Q: What does vdW-DF give for ordered In0.25Ga0.25Al0.5N in #111 (+1% (001) biaxial strain)?
A: The calculated smallest direct gap is 1.804 eV.

Q: What does GLLB-SC give for BaMgAsF in #129 (with the lattice vectors of BaMgPF)?
A: The calculated smallest direct gap is 3.075 eV.

Task: estimate the r2SCAN meta-GGA result for Mg3Be3Se4Te2 in #156.
Answer: calculated smallest direct gap 1.848 eV

Task: estimate the GW (G0W0@HSE06) result for B5N3PAs in #44.
Answer: calculated smallest direct gap 1.607 eV